Q: What does r²SCAN on HSE06 geometries give for a palladium-for-magnesium substitution (Pd<sub>Mg</sub>) in rock-salt MgO (charge +1, spin 1/2, about D4h symmetry, nucleus: Mg with 6 O at 2.07 to 2.20 Å, 4.24 Å from the atom with the most spin, mean of 4 alike)?
A: The quadrupole coupling eQVzz/h of ²⁵Mg is 4.68 MHz and the net spin on the atom (in its Voronoi cell) is 0.002 electrons.

Q: What does DD-PBE0 on HSE06 geometries give for a magnesium–magnesium defect pair (Mg<sub>Al</sub>–Mg<sub>Al</sub>) in wurtzite AlN (charge -1, spin 1/2, about Cs symmetry, nucleus: Mg with 4 N at 2.00 to 2.07 Å, part of the defect, 2.07 Å from the atom with the most spin)?
A: The quadrupole coupling eQVzz/h of ²⁵Mg is 9.43 MHz and the net spin on the atom (in its Voronoi cell) is 0.009 electrons.